{"formula": "reaction Mo(PhEt)2* → Mo(PhEt)* + PhEt* on Mo(321) precovered with 0.6 PhEt per nm²", "case": "1.67 nm² cell, PhEt: ethylbenzene", "xc": "RPBE//rev-vdW-DF2", "remark": "an adsorbate's ring lies on the surface, and has nearly left its metal", "E_TS − E_IS, with the adsorbed reactant as initial state [eV]": 0.51}
{"formula": "2H-molybdenum ditelluride", "case": "molybdenum-site potassium (K_Mo)", "xc": "r²SCAN+rVV10 with HSE06 band edges", "remark": "such peaks were too low in GaN", "emission peak energy for radiative hole capture in charge state -2 [eV]": 0.66}
{"formula": "WH₃Cl₃ + SiH₄ → WH₄Cl₂ + SiH₃Cl (gas-phase ligand exchange)", "xc": "ωB97X-D3(BJ)", "S(products) − S(reactants) at 298 K and 1 bar [J/(mol K)]": 25.7, "ΔZPVE from reactants to products [kJ mol⁻¹]": 1.9}
{"formula": "amorphous GeSe₂ network", "case": "reaction Ge-Se + HCl → Ge-Cl + H-Se of one molecule with one Ge-Se bond, one site picked for a low TS, d(Ge–Se) = 2.44 Å, CN(attacked Ge) = 2 Se, CN(leaving Se) = 2 Ge, θ(Ge–Se–Ge) = 94°, pre-reactive complex", "xc": "r²SCAN+rVV10", "remark": "a learned potential made the glass", "QTAIM charge of the attacked Ge center [e]": 0.71, "q_Bader(leaving Se) [e]": -0.55, "AIM charge on the chlorine atom from the reactant molecule [e]": -0.43, "Bader charge of the transferred hydrogen [e]": 0.32}